DFT results

1. hydroxylated wurtzite ZnO(0001) (5.6 bridging OH nm⁻²), reaction O-H* + SiH3(NiPr2) → O-SiH3* + HNiPr2 (first ligand exchange), in-plane supercell area 1.08 nm²: rev-vdW-DF2//r²SCAN+rVV10 (remark: r2SCAN+rVV10 missed its lab check on barriers; a barrierless path may exist; other bonds change too; the polar slab has an unscreened field) activation barrier (from the adsorbed state) 0.15 eV, overall barrier (largest rise from any state to a later one, desorption included) 1.05 eV
2. amorphous WO$_{3}$ with 4.1 OH/nm² (model of the native oxide on W), reaction O-H* + MoCp2H2 → O-MoH(C5H5)2* + H2 (MoCp2H2 = bis(cyclopentadienyl)dihydridomolybdenum), in-plane cell area 1.46 nm²: optB88-vdW//r²SCAN+rVV10 (remark: r2SCAN+rVV10 missed its lab check on barriers; from a constrained structure, not a true saddle; its electronic state is in doubt; one patch of a glass that a learned potential made) activation barrier (from the adsorbed state) 2.44 eV, transition-state energy (relative to the separated reactants) 0.95 eV
3. bare copper(111), reaction Et2S → C2H5S* + C2H5* (Et2S = diethyl sulfide), in-plane cell area 0.88 nm²: RPBE//r²SCAN+rVV10 (remark: r2SCAN+rVV10 missed its lab check on barriers; a structure isn't fully relaxed) activation barrier (from the adsorbed state) 1.60 eV, transition-state energy (relative to the separated reactants) 1.77 eV
4. amorphous HfO2 with 6.7 OH per nm², reaction O-H* + GaMe3 → O-GaMe2* + CH4 (GaMe3 = trimethylgallium), 1.19 nm² cell: HSE06-D3(BJ)//r²SCAN+rVV10 (remark: r2SCAN+rVV10 missed its lab check on barriers; one patch of a glass that a learned potential made) activation barrier (from the adsorbed state) 0.64 eV, transition-state energy (relative to the separated reactants) -0.59 eV